First-principles data

* Ni5Pt2Ga2 (C2/m): r²SCAN per-atom electron population of the occupied Ni(3d) states 8.8, mean energy of the filled nickel 3d states measured from the Fermi level -1.89 eV, per-atom electron population of the occupied Pt(5d) states 9.0, mean energy of the filled platinum 5d states measured from the Fermi level -3.88 eV, per-atom electron population of the occupied Ga(4s) states 1.2, mean energy of the filled gallium 4s states measured from the Fermi level -7.73 eV
* WMoTe2Se2 (P-6m2, No. 187): r2SCAN+rVV10 per-atom electron population of the occupied W(5d) states 4.9, occupied W 5d band center relative to the valence band maximum -3.25 eV, per-atom electron population of the occupied Mo(4d) states 5.5, occupied Mo 4d band center relative to the valence band maximum -2.23 eV, per-atom electron population of the occupied Te(5s) states 1.8, occupied Te 5s band center relative to the valence band maximum -11.26 eV
* C13H11BF2N2O (P-1): r2SCAN+rVV10 per-atom electron population of the occupied C(2p) states 2.8, occupied C 2p band center relative to the valence band maximum -5.14 eV, per-atom electron population of the occupied H(1s) states 0.7, occupied H 1s band center relative to the valence band maximum -5.66 eV, per-atom electron population of the occupied B(2p) states 1.0, occupied B 2p band center relative to the valence band maximum -6.84 eV
* C2H4BrN3 (P2_1/c, No. 14): r2SCAN+rVV10 per-atom electron population of the occupied C(2p) states 2.4, occupied C 2p band center relative to the valence band maximum -6.02 eV, per-atom electron population of the occupied H(1s) states 0.5, occupied H 1s band center relative to the valence band maximum -7.54 eV, per-atom electron population of the occupied N(2p) states 3.3, occupied N 2p band center relative to the valence band maximum -5.75 eV